monoclinic KGeF$_{3}$ in P2$_{1}$/m / DFT-HSE06 / ΔH$_{f}$: -2.54 eV/atom
cubic AlVO$_{4}$ in Fd$\bar{3}$m / TM / ΔH$_{f}$: -2.52 eV/atom
Ni2In-type Zr$_{2}$Al / DFT-HSE06 / ΔH$_{f}$: -0.40 eV/atom
tetragonal Zr$_{2}$TiNb$_{2}$N$_{5}$ in I4mm / DFT-PBEsol / ΔH$_{f}$: -1.60 eV/atom
monoclinic MgZn$_{3}$O$_{4}$ in C2/m / DFT-r2SCAN / ΔH$_{f}$: -1.95 eV/atom
Ba4As2Se in Fd-3m / PBEsol+D3(BJ) / ΔH$_{f}$: -1.30 eV/atom
BaSi4O9 in P-6c2 / r2SCAN+D3(BJ)-ATM / ΔH$_{f}$: -3.13 eV/atom
La10ZnAgPb6 in P-31m / DFT (LDA) (remark: doubtful: it includes the strain energy of another functional's geometry) / ΔH$_{f}$: -0.50 eV/atom
hexagonal BaAgSi in P6$_{3}$/mmc / MS0 (remark: doubtful: it includes the strain energy of another functional's geometry) / ΔH$_{f}$: -0.27 eV/atom
monoclinic Ta$_{3}$NbW$_{8}$ in Cm / PET-OMAD-S (machine-learned potential) / ΔH$_{f}$: -0.07 eV/atom
monoclinic Cs$_{2}$Ge$_{3}$Te$_{5}$ in C2/m / PET-OMat-S+D3(BJ) (machine-learned potential) / ΔH$_{f}$: -0.41 eV/atom
tetragonal Ni$_{4}$Cu$_{3}$Zn in I4/mmm / DFT-HSE06 (remark: doubtful: it includes the strain energy of another functional's geometry) / ΔH$_{f}$: 0.06 eV/atom